DFT results

| formula | symmetry | case | theory | remark | result | expt. |
|---|---|---|---|---|---|---|
| Ti4NiCu3 | P4mm | - | HSE06 | - | volume per atom 14.0 Å3/atom | - |
| alpha-titanium | P6_3/mmc | under uniaxial strain of +0.5% in the [11-20] direction | r2SCAN+rVV10 | - | theoretical band gap E_g 0.00 eV | unstrained Ti (P63/mmc): band gap 0 eV (a metal, no gap) |
| P2STe2 | R-3m | - | rVV10 | - | volume per atom 24.4 Å3/atom | - |
| Ge3SiSn4 | P3m1 | - | r2SCAN | without LO-TO splitting | maximum zone-center phonon frequency (no LO-TO splitting) 361 cm⁻¹ | - |
| Al3Ru4Ti | I4/mmm | - | r2SCAN+SOC | - | volume per atom 13.6 Å3/atom | - |
| CHf6NO | P312 | [1-100] axis strained by -4.5%, remaining dimensions unchanged | r2SCAN+SOC | - | density of states within about 0.2 eV of the Fermi energy 0.601 states/eV per atom | - |
| As2SSe2 | R-3m | - | r2SCAN+D3(BJ) | - | volume per atom 22.0 Å3/atom | - |
| ClKO2 | C2/c | - | GAM | doubtful: it includes the strain energy of another functional's geometry | heat of formation -0.61 eV/atom | - |
| Mn2TaTi4V3 | Amm2 | under uniaxial strain of +3% in the [100] direction | PET-OMAD-S (machine-learned potential) | - | volume per atom 14.1 Å3/atom | - |
| yttrium nickelate | R-3c | - | r2SCAN | - | density of states within about 0.2 eV of the Fermi energy 0.347 states/eV per atom | - |
| InIr2Ta | I4/mmm | - | OFR2 | - | density of states within about 0.2 eV of the Fermi energy 0.303 states/eV per atom; mean magnitude of the group velocity on the Fermi surface 3.488 10⁵ m/s | - |
| Ga5In3S3Se5 | P3m1 | under 4 GPa | PET-MAD-S 1.6+D3(BJ) (machine-learned potential) | - | volume per atom 22.8 Å3/atom | - |
| HgSc2SeTe3 | P1 | at the lattice parameters of HgAl2SeTe3 | vdW-DF-cx | - | theoretical band gap E_g 1.10 eV | - |
| CuInNi2 | P4/mmm | - | PBEsol | - | single-crystal elastic constant C13 142.2 GPa; single-crystal elastic constant C33 215.0 GPa; single-crystal elastic constant C44 105.9 GPa; orientationally averaged unscreened plasma frequency 4.413 eV; in-plane Drude plasma frequency 3.816 eV; Drude plasma frequency for light polarized along c 5.413 eV | - |
| Al3Mn2Ru | P4/mmm | - | LDA (VWN) | - | density of states within about 0.4 eV of the Fermi energy 0.854 states/eV per atom; near-E_F spin polarization -57.97 %; largest local spin magnetic moment μ_spin 2.165 μB | - |
| CaCuNi | Imma | - | PET-OMat-S (machine-learned potential) | without LO-TO splitting | maximum zone-center phonon frequency (no LO-TO splitting) 226 cm⁻¹ | - |